We ran r2SCAN+rVV10 on Aea2 Si2CN4(100) on Fm-3m Al(111) (remark: this method missed its lab check) and found that its static dielectric constant ε_⊥ of the film perpendicular to its plane is 5.12.
When the monoclinic Y2SiO5 (20-1)/body-centered cubic Ta (110) interface is calculated with r2SCAN+rVV10 (remark: this method missed its lab check), the static dielectric constant ε_⊥ of the film perpendicular to its plane is 11.0.
When the rhombohedral YOF (0001)/cubic RuAl (111) interface is calculated with r2SCAN+rVV10 (remark: this method missed its lab check), the static dielectric constant ε_⊥ of the film perpendicular to its plane is 11.3.
When the trigonal La2O3 (0001)/hexagonal Ti (0001) interface is calculated with r2SCAN+rVV10 (remark: this method missed its lab check), the static dielectric constant ε_⊥ of the film perpendicular to its plane is 25.2.
We ran r2SCAN+rVV10 on the monoclinic Y2SiO5 (11-1)/body-centered cubic Mo (110) interface (remark: this method missed its lab check) and found that its static dielectric constant ε_⊥ of the film perpendicular to its plane is 11.3.
When the tetragonal LaOCl (001)/face-centered cubic Al (100) interface is calculated with r2SCAN+rVV10 (remark: this method missed its lab check), the static dielectric constant ε_⊥ of the film perpendicular to its plane is 10.5.
When the rhombohedral LaAlO3 (01-12) (distorted by relaxation)/WS2 monolayer interface is calculated with r2SCAN+rVV10 (remark: this method missed its lab check), the static dielectric constant ε_⊥ of the film perpendicular to its plane is 25.6.
We ran r2SCAN+rVV10 on the α-CaF2 (110)/body-centered cubic Nb (110) interface (remark: this method missed its lab check) and found that its static dielectric constant ε_⊥ of the film perpendicular to its plane is 6.97.
We ran r2SCAN+rVV10 on Fd-3m C(100) on Fm-3m VN(100) (remark: carriers leaked into the film; this method missed its lab check) and found that its static dielectric constant ε_⊥ of the film perpendicular to its plane is 5.82.